formula & system & functional & remark & CBM offset ΔE_CBM of GaSe referenced to the polar layer [eV] & energy of the GaSe conduction band bottom minus the vacuum energy under the polar layer [eV] \\
\hline
2D heterojunction of monolayer GaSe and polar α-In₂Se₃-structured monolayer Al₂Se₃ & 1×1 on 1×1 cells, the polar layer strained to fit, the polar layer's dipole towards GaSe, which lies on its fourfold side & rev-vdW-DF2 & not checked against measurements & -0.827 & -5.768 \\